At the r2SCAN level, Bi2TiTeO8 (P-1, triclinic) shows a shear elastic modulus of 64 GPa and a Young's modulus of elasticity of 157 GPa.
According to PBEsol, HfPd2Ag2 (Cmmm) has a shear elastic modulus of 60 GPa and a Young's modulus of elasticity of 160 GPa.